Calculated properties

tetragonal FeCo2AlC (No. 123)
functional: r²SCAN
interband ε2 at 0.5 eV: 32
interband ε2 at 0.75 eV: 29
interband ε2 at 1 eV: 30
interband ε2 at 1.25 eV: 29
interband ε2 at 1.5 eV: 27
interband ε2 at 2 eV: 17

Chevrel-phase SrMo6Se8
functional: r²SCAN
interband ε2 at 0.5 eV: 6.4
interband ε2 at 0.75 eV: 9.1
interband ε2 at 1 eV: 5.3
interband ε2 at 1.25 eV: 2.9
interband ε2 at 1.5 eV: 2.4
interband ε2 at 2 eV: 4.7

rhombohedral ThPa3O8 (No. 166)
functional: r²SCAN
interband ε2 at 0.5 eV: 9.4
interband ε2 at 0.75 eV: 15
interband ε2 at 1 eV: 8.7
interband ε2 at 1.25 eV: 5.2
interband ε2 at 1.5 eV: 3.4
interband ε2 at 2 eV: 1.4

orthorhombic LaCo5P2 (No. 71)
functional: r²SCAN
interband ε2 at 0.5 eV: 59
interband ε2 at 0.75 eV: 51
interband ε2 at 1 eV: 44
interband ε2 at 1.25 eV: 38
interband ε2 at 1.5 eV: 30
interband ε2 at 2 eV: 20

tetragonal MgZr6In (No. 123)
functional: r²SCAN
interband ε2 at 0.5 eV: 73
interband ε2 at 0.75 eV: 66
interband ε2 at 1 eV: 53
interband ε2 at 1.25 eV: 41
interband ε2 at 1.5 eV: 29
interband ε2 at 2 eV: 19

V2MoIn (P4/mmm)
functional: r²SCAN
interband ε2 at 0.5 eV: 63
interband ε2 at 0.75 eV: 34
interband ε2 at 1 eV: 26
interband ε2 at 1.25 eV: 26
interband ε2 at 1.5 eV: 28
interband ε2 at 2 eV: 31

thiospinel CuTi2S4 (Fd-3m)
functional: r²SCAN
interband ε2 at 3 eV: 6.0
interband ε2 at 5 eV: 8.6

hexagonal Pd6SiSb2 (No. 189)
functional: r²SCAN
interband ε2 at 0.5 eV: 33
interband ε2 at 0.75 eV: 49
interband ε2 at 1 eV: 33
interband ε2 at 1.25 eV: 27
interband ε2 at 1.5 eV: 21
interband ε2 at 2 eV: 27

tetragonal Mg5Rh2AgBi2 (No. 127)
functional: r²SCAN
interband ε2 at 0.5 eV: 108
interband ε2 at 0.75 eV: 68
interband ε2 at 1 eV: 59
interband ε2 at 1.25 eV: 33
interband ε2 at 1.5 eV: 26
interband ε2 at 2 eV: 19

orthorhombic Hf3CoB7 (No. 63)
functional: r²SCAN
interband ε2 at 0.5 eV: 64
interband ε2 at 0.75 eV: 40
interband ε2 at 1 eV: 31
interband ε2 at 1.25 eV: 24
interband ε2 at 1.5 eV: 21
interband ε2 at 2 eV: 19

tetragonal Hf2ZrPt9 (No. 123)
functional: r²SCAN
interband ε2 at 0.5 eV: 0.41
interband ε2 at 0.75 eV: 1.3
interband ε2 at 1 eV: 5.9
interband ε2 at 1.25 eV: 15
interband ε2 at 1.5 eV: 25
interband ε2 at 2 eV: 37

tetragonal VFe6Ge (No. 123)
functional: r²SCAN
interband ε2 at 0.5 eV: 41
interband ε2 at 0.75 eV: 49
interband ε2 at 1 eV: 54
interband ε2 at 1.25 eV: 38
interband ε2 at 1.5 eV: 29
interband ε2 at 2 eV: 25